Calculated properties

Within DFT-r2SCAN, AuAgPd14 (space group Amm2, No. 38) is found to have a ΔE_f of 0.0 eV atom⁻¹.
Mo2Ta5 (space group C2/m, No. 12) was studied in DFT-r2SCAN, where its ΔE_f equals -0.1 eV atom⁻¹.
Within r²SCAN+rVV10, ordered Cs0.5Na0.5InI2 (space group P2/m, No. 10) is found to have a ΔE_f of -1.0 eV atom⁻¹.
Within r²SCAN+U, CrBaO3 (space group C222_1, No. 20) is found to have a ΔE_f of -2.6 eV atom⁻¹.
Within DFT-r2SCAN, LaRh2AsP (space group P4/nmm) is found to have a ΔE_f of -1.1 eV atom⁻¹.
Within r²SCAN+rVV10, Cs2ThS3 (space group C2/m) is found to have a ΔE_f of -1.9 eV atom⁻¹.
Within DFT-r2SCAN, Cu2PS3 (space group Imm2, No. 44) is found to have a ΔE_f of -0.3 eV atom⁻¹.
MgPbI4 (space group C2/m, No. 12) was studied in r²SCAN+rVV10, where its ΔE_f equals -1.0 eV atom⁻¹.
Within DFT-r2SCAN, CaMg3Cu (space group Cmmm) is found to have a ΔE_f of -0.1 eV atom⁻¹.
Within DFT-r2SCAN, PaMoO5 (space group C2/c) is found to have a ΔE_f of -2.9 eV atom⁻¹.
Gd2CI2 (space group P-3m1, No. 164) was studied in r²SCAN+rVV10, where its ΔE_f equals -1.1 eV atom⁻¹.
hollandite-type manganese(IV) oxide was studied in r²SCAN+U, where its ΔE_f equals -1.8 eV atom⁻¹. In the lab, MnO2 (pyrolusite, β, P42/mnm) shows a formation enthalpy of -520.03 kJ/mol.